{"formula": "aqueous Ge(OH)F2-OGe(OH)3 + HF reaction (Ge–O cleavage, GeO2 cluster model)", "case": "associative attack at 1 molar etchant, with 3 more water molecules included explicitly", "xc": "LC-ωPBE-D3(BJ)/SMD//B3LYP-D4", "remark": "this method missed its lab check", "free energy of TS5 (Ge-O bond breaking) at 25 °C with respect to the separated reactants [kJ/mol]": 18.6, "Gibbs energy ΔG of the post-reactive complex relative to the reactants at infinite separation (25 °C) [kJ/mol]": -10.2}
{"formula": "the aqueous cleavage of the Si-N bond of Si(NH2)3-N(SiH3)2 (a cluster model of silicon nitride) by HF", "case": "3 further explicit waters, etchant at 1 mol/L, associative path", "xc": "r2SCAN-D4/SMD//B3LYP-D4", "remark": "this method missed its lab check; in ωB97M-V/SMD it lies below a neighboring minimum, so is no barrier from that side", "free energy of TS5 (Si-N bond breaking) at 25 °C with respect to the separated reactants [kJ/mol]": 2.2}
{"formula": "the aqueous oxidation of the Ge-Ge bond of GeF3-GeH3 (a cluster model of germanium) by HO2⁻", "case": "3 further explicit waters, etchant at 1 mol/L, multistep oxidation", "xc": "ωB97M-V/SMD//B3LYP-D4", "remark": "this method missed its lab check; the vibrations don't confirm a saddle", "Gibbs energy of the fifth transition state relative to the separated reactants (Ge-O forms and Ge-O breaks, 25 °C) [kJ/mol]": 22.1}
{"formula": "aqueous oxidation of the Si-H bond of Si(NH2)3-H (a cluster model of hydrogen-rich nitride or polysilazane) by H2O2", "case": "3 more waters included explicitly, 1 mol dm⁻³ etchant, oxidation proceeds stepwise", "xc": "ωB97M-V/C-PCM//B3LYP-D4", "remark": "this method missed its lab check; probably too high, as this functional overestimates saddles with a long O-O bond", "Gibbs energy of the fifth transition state relative to the separated reactants (H-O forms, Si-H breaks, O-O breaks and H transfer, 25 °C) [kJ/mol]": 36.5}
{"formula": "breaking of the Si–O bond in the SiO2 model compound Si(OSiH3)3-OH by HF combined with HCl under aqueous conditions", "case": "associative reaction path, 1 M etchant as a preformed complex, 3 added explicit waters", "xc": "r2SCAN-D4/SMD//B3LYP-D4", "remark": "this method missed its lab check", "free energy of TS5 (Si-O bond breaking) at 25 °C with respect to the separated reactants [kJ/mol]": 38.7, "Gibbs energy ΔG of the post-reactive complex relative to the reactants at infinite separation (25 °C) [kJ/mol]": 6.3}
{"formula": "aqueous Ge-O scission with HCl as the etching species (GeF3-OSiH3 cluster for SiGe oxide)", "case": "associative reaction path, 1 M etchant as a preformed complex, 3 added explicit waters", "xc": "ωB97M-V/C-PCM//B3LYP-D4", "remark": "this method missed its lab check", "free energy of TS5 (Ge-O bond breaking) at 25 °C with respect to the separated reactants [kJ/mol]": 0.4, "Gibbs energy ΔG of the post-reactive complex relative to the reactants at infinite separation (25 °C) [kJ/mol]": -33.3}
{"formula": "Si–O bond cleavage in SiF3-OSi(OH)3 (SiO2 cluster model) by HO2⁻ in aqueous solution with the anion's O–O bond left intact", "case": "associative attack at 1 molar etchant, with 3 more water molecules included explicitly", "xc": "LC-ωPBE-D3(BJ)/SMD//B3LYP-D4", "remark": "this method missed its lab check; the vibrations don't confirm a saddle", "Gibbs energy change from the isolated reactants to the fifth transition state (H transfer) at 25 °C [kJ/mol]": -23.3}
{"formula": "the aqueous cleavage of the Si-N bond of SiF3-NHSiH3 (a cluster model of silicon nitride) by NH2OH (by its O)", "case": "3 further explicit waters, etchant at 1 mol/L, associative path", "xc": "r2SCAN-D4/SMD//B3LYP-D4", "remark": "this method missed its lab check; in ωB97M-V/SMD it lies below a neighboring minimum, so is no barrier from that side", "Gibbs energy change from the isolated reactants to the fifth transition state (H transfer) at 25 °C [kJ/mol]": -29.6}
{"formula": "aqueous-phase oxidation of SiF3-SiH3 (a model cluster for silicon) by HO2⁻ at the Si-Si bond", "case": "3 more waters included explicitly, 1 mol dm⁻³ etchant, oxidation proceeds stepwise", "xc": "LC-ωPBE-D3(BJ)/SMD//B3LYP-D4", "remark": "this method missed its lab check", "Gibbs energy of the fifth transition state relative to the separated reactants (Si-O forms, Si-Si breaks, O-O breaks and H transfer, 25 °C) [kJ/mol]": 7.1, "Gibbs energy ΔG of the post-reactive complex relative to the reactants at infinite separation (25 °C) [kJ/mol]": -597.4}
{"formula": "H2PO4⁻-promoted hydrolytic scission of the Si–N bond of the Si3N4 model cluster SiF3-N(SiH3)2 in water", "case": "associative attack at 1 molar etchant, with 3 more water molecules included explicitly", "xc": "r2SCAN-D4/SMD//B3LYP-D4", "remark": "this method missed its lab check; in ωB97M-V/SMD it lies below a neighboring minimum, so is no barrier from that side", "Gibbs energy of the fifth transition state relative to the separated reactants (Si-N breaks and H transfer, 25 °C) [kJ/mol]": 1.9}
{"formula": "the aqueous cleavage of the Ge-O bond of GeF3-OSiH3 (a cluster model of SiGe's oxide) by H3PO4", "case": "3 further explicit waters, etchant at 1 mol/L, associative path", "xc": "LC-ωPBE-D3(BJ)/SMD//B3LYP-D4", "remark": "this method missed its lab check", "free energy of TS5 (Ge-O bond breaking) at 25 °C with respect to the separated reactants [kJ/mol]": 4.8, "Gibbs energy ΔG of the post-reactive complex relative to the reactants at infinite separation (25 °C) [kJ/mol]": -16.4}
{"formula": "NH2O⁻-induced splitting of the Si–N bond of the water-solvated silicon nitride cluster Si(NH2)2F-NHSiH3", "case": "associative attack at 1 molar etchant, with 3 more water molecules included explicitly", "xc": "ωB97M-V/C-PCM//B3LYP-D4", "remark": "this method missed its lab check; in ωB97M-V/SMD it lies below a neighboring minimum, so is no barrier from that side; the vibrations don't confirm a saddle", "free energy of TS5 (Si-N bond breaking) at 25 °C with respect to the separated reactants [kJ/mol]": 30.8}
{"formula": "acid hydrolysis of the Si–N bond in the silicon nitride cluster model Si(NH2)3-NHSiH3 by H3O⁺ in aqueous solution", "case": "associative attack at 1 molar etchant, with 3 more water molecules included explicitly", "xc": "PBE0-D3(BJ)/SMD//B3LYP-D4", "remark": "this method missed its lab check; in ωB97M-V/SMD it lies below a neighboring minimum, so is no barrier from that side", "Gibbs energy change from the isolated reactants to the fifth transition state (H transfer) at 25 °C [kJ/mol]": -61.7}
{"formula": "aqueous Si–N hydrolysis assisted by H3PO4 at the Si(OH)-NH corner site of a Si4(NH)6 cage cluster model of silicon nitride with the remaining corners capped by H", "case": "associative attack at 1 molar etchant, with 3 more water molecules included explicitly", "xc": "PBE0-D3(BJ)/SMD//B3LYP-D4", "remark": "this method missed its lab check; the vibrations don't confirm a saddle", "free energy of TS5 (Si-O bond breaking) at 25 °C with respect to the separated reactants [kJ/mol]": -4.2}
{"formula": "attack of H3PO4(aq) that breaks the Si–N bond of Si(NH2)2F-NHSiH3 (a cluster representing silicon nitride)", "case": "associative attack at 1 molar etchant, with 6 more water molecules included explicitly", "xc": "r2SCAN-D4/SMD//B3LYP-D4", "remark": "this method missed its lab check; in ωB97M-V/SMD it lies below a neighboring minimum, so is no barrier from that side", "Gibbs energy change from the isolated reactants to the fifth transition state (H transfer) at 25 °C [kJ/mol]": -85.3}
{"formula": "Si–O bond cleavage in SiF3-OAs(OH)2 (a cluster model of As-doped oxide) by aqueous HF", "case": "associative attack at 1 molar etchant, with 3 more water molecules included explicitly", "xc": "LC-ωPBE-D3(BJ)/SMD//B3LYP-D4", "remark": "this method missed its lab check", "free energy of TS5 (Si-O bond breaking) at 25 °C with respect to the separated reactants [kJ/mol]": 16.2, "Gibbs energy ΔG of the post-reactive complex relative to the reactants at infinite separation (25 °C) [kJ/mol]": -16.7}